wurtzite aluminum nitride in P6_3mc, defect pair of a substitutional Ti impurity at the Al site and a substitutional C impurity at the N site, charge +1, spin 1/2, about C3v symmetry, nucleus: Ti with 3 N at 1.92 Å and 1 C at 1.97 Å, part of the defect, 1.97 Å from the atom with the most spin | PBEsol on HSE06 geometries (remark: transition-metal guests' couplings missed their lab check; much of the isotropic part may be the PAW potential's error; the orbital term is left out, and may be large) | ⁴⁷Ti Fermi contact term a_iso -77.5 MHz
rutile (titanium dioxide), substitutional Ru impurity at the Ti site, charge +2, spin 1, about C2 symmetry, nucleus: Ti with 6 O at 1.83 to 2.12 Å, 3.04 Å from the atom with the most spin, mean of 2 alike | DD-PBE0 on HSE06 geometries (remark: hardly checked against measurements for such a metal) | ⁴⁷Ti Fermi contact term a_iso -5.30 MHz | ⁴⁷Ti anisotropic hyperfine coupling b (A∥ = a + 2b) -0.80 MHz
beta-Ga2O3 in C2/m, Be on Ga's site next to Ti on Ga's site, charge +1, spin 1/2, on the Ga site with 4 O at a mean 1.84 Å and the Ga site with 6 O at a mean 2.00 Å, about Cs symmetry, nucleus: Ti with 6 O at 1.87 to 2.10 Å, part of the defect, 3.51 Å from the atom with the most spin | r²SCAN on HSE06 geometries (remark: transition-metal guests' couplings missed their lab check; in a test radical the isotropic part was over 25% off the all-electron value) | ⁴⁷Ti Fermi contact term a_iso -0.01 MHz | ⁴⁷Ti anisotropic hyperfine coupling b (A∥ = a + 2b) -0.09 MHz
4H-silicon carbide, defect pair of a substitutional Ti impurity at the Si site and a substitutional Mg impurity at the Si site, 4H polytype, charge 0, spin 1, on the quasi-cubic site of Si and the quasi-cubic site of Si, about C1 symmetry, nucleus: Ti with 4 C at 1.91 to 2.03 Å, part of the defect, 4.98 Å from the atom with the most spin | PBEsol on HSE06 geometries (remark: transition-metal guests' couplings missed their lab check; the ground state is unsure; much of the isotropic part may be the PAW potential's error; the orbital term is left out, and may be large) | ⁴⁷Ti Fermi contact term a_iso 0.71 MHz